Simulation summary

1. C8H7IO3 (space group P-1): r2SCAN+rVV10 computed minimum vertical gap between the valence and conduction bands 3.90 eV, computed SOC-corrected band gap 3.82 eV
2. MnInPuCl₆ (space group P-31c): r2SCAN+U average atomic basin volume of manganese from Bader analysis 11.5 Å3, average atomic basin volume of indium from Bader analysis 33.1 Å3, average atomic basin volume of plutonium from Bader analysis 20.7 Å3, average atomic basin volume of chlorine from Bader analysis 34.2 Å3
3. α-KNO3 (space group Pnma): r2SCAN shifted to the HSE06 gap refractive index n along [100] at λ = 589 nm 1.36, RI at 589 nm (along b) 1.63, RI at 589 nm (along c) 1.63 [experimental value: refractive index = 1.335 (at 589 nm, lower of two listed indices)]
4. BaV₂O₆ (space group C222): r²SCAN hole effective mass along [100] 2.1 m₀, effective mass of holes in the c direction 2.7 m₀, hole effective mass along b 32 m₀